DFT results

With r2SCAN, we obtain for La₆Ni₄N₆SbP₃ (Amm2, #38) an average nearest-neighbor distance for antimony atoms of 2.068 Å.